First-principles data

Crystal  Symmetry  System  Method  Remark  Result
2H-tungsten diselenide  P6_3/mmc  potassium on the tungsten site (K_{W}), with the pure elements as reservoirs  rev-vdW-DF2 with HSE06 band edges  not checked against measurements  formation energy with Fermi level in mid gap 5.03 eV; most stable charge with Fermi level in mid gap -1 e
zinc-blende AlAs  F-43m  interstitial C, with the pure elements as reservoirs  HSE06  a lower state may be missing; not checked against measurements  formation energy with Fermi level in mid gap 4.67 eV; most stable charge with Fermi level in mid gap 0.00 e; formation energy with Fermi level at valence band top (charge +1) 4.10 eV; formation energy with Fermi level at valence band top (charge 0) 4.67 eV; formation energy with Fermi level at valence band top (charge -1) 6.04 eV; formation energy with Fermi level at valence band top (charge -2) 7.76 eV